{"formula": "Ge2ZrTiO6", "sg": "Pmm2", "xc": "GGA-PBEsol", "volume [Å³ per atom]": 13.1}